Simulation summary

[r²SCAN] FeAlSn in I4mm: K_0 = 125 GPa
[GGA-PBEsol] tantalum digermanide in Pnma, on the lattice of MoGe2: K_0 = 213 GPa
[GGA-PBEsol] Rb₄CdAs₂ in R3̄m: K_0 = 14 GPa
[PET-OMat-S (machine-learned potential)] Ir₂Cu₂Al₃ in I4mm: K_0 = 169 GPa
[GGA-PBEsol] Ni₂GeSe₄ in Fd3̄m: K_0 = 82 GPa
[PET-OMat-S (machine-learned potential)] Mg₄Sb₂N in I4/mmm, on the lattice of Mg4Bi2N: K_0 = 49 GPa
[MACE-MPA-0 (machine-learned potential)] Y₂ZrC₃ in P3̄m1: K_0 = 137 GPa
[MACE-MPA-0 (machine-learned potential)] LiSiNO in Pmmn: K_0 = 153 GPa
[GGA-PBEsol] Ti₅Ni₄Al in P4/mmm: K_0 = 154 GPa
[SOGGA] CdInAsS in R3m: K_0 = 59 GPa
[MACE-MPA-0 (machine-learned potential)] Ta8Ru3In in P4/mmm: K_0 = 212 GPa
[SevenNet-0 (machine-learned potential)] BaCu₂FeS₄ in I4̄2m: K_0 = 53 GPa
[GGA-PBEsol] Na₂AlScTe₄ in P2/m: K_0 = 36 GPa
[r²SCAN+D3(BJ)] Tl₂TeS₄ in C2/m: K_0 = 20 GPa
[r²SCAN+rVV10] SiSb4S7 in P-3m1: K_0 = 39 GPa
[MACE-MPA-0 (machine-learned potential)] InGa₆P₇ in R3m: K_0 = 77 GPa
[r²SCAN] Cs₃KPd₂H₄ in Amm2: K_0 = 15 GPa
[EAM (force field)] Pd₇Cu in Fm3̄m: K_0 = 188 GPa
[MACE-MPA-0 (machine-learned potential)] MgSc3Se in Cmmm: K_0 = 59 GPa
[MACE-MPA-0 (machine-learned potential)] V₆MnCo in Amm2: K_0 = 206 GPa
[SevenNet-l3i5 (machine-learned potential)] WMoCo₂ in P4/mmm: K_0 = 286 GPa
[SevenNet-l3i5 (machine-learned potential)] Ba₃Zn₂Sn₄ in C2/m: K_0 = 27 GPa
[PET-MAD-S 1.6+D3(BJ) (machine-learned potential)] C10Br8 in P21/c: K_0 = 11 GPa
[MACE-MPA-0 (machine-learned potential)] Sn2Cd3Hg3Se2Te6 in P1: K_0 = 22 GPa